DFT results

CaCo2O4 (P2_1/m, No. 11), ion: Ca, by: vacancy, directions: 1
functional: r2SCAN (on a learned potential's structures, which DFT didn't relax again where its forces were small, with any size correction from that potential's own relaxations)
migration barrier for Ca by vacancies: 0.38 eV

CaLuInO4 (Imma), ion: Ca, by: vacancy, directions: 1
functional: r2SCAN (on a learned potential's structures, which DFT didn't relax again where its forces were small, with any size correction from that potential's own relaxations)
migration barrier for Ca by vacancies: 0.44 eV

CaY2O4 (Fd-3m, No. 227), ion: Ca, by: vacancy, directions: 1
functional: r2SCAN (on a learned potential's structures, which DFT didn't relax again where its forces were small, with any size correction from that potential's own relaxations)
migration barrier for Ca by vacancies: 0.37 eV

CaCoAlO4 (P2_1/m, No. 11), ion: Ca, by: vacancy, directions: 1
functional: r2SCAN (on a learned potential's structures, which DFT didn't relax again where its forces were small, with any size correction from that potential's own relaxations)
migration barrier for Ca by vacancies: 0.43 eV

Ra2CaF6 (P-3, No. 147), ion: Ca, by: vacancy, directions: 1
functional: r2SCAN (on a learned potential's structures, which DFT didn't relax again where its forces were small, with any size correction from that potential's own relaxations)
migration barrier for Ca by vacancies: 0.56 eV